Computed values

| crystal | system | theory | remark | log10 of the equilibrium fractional coverage by the intact molecule, ignoring reactions (250 °C) |
|---|---|---|---|---|
| hydroxylated monoclinic HfO2(-111) slab with a terminal OH density of 2.3 nm⁻² and a bridging OH density of 2.3 nm⁻² | Mo(CO)6 adsorbed, 1.31 nm² periodic slab, gas held at 10 Pa | transition-state theory on HSE06-D3(BJ)//r2SCAN+rVV10 | not checked against measurements | -5.1 |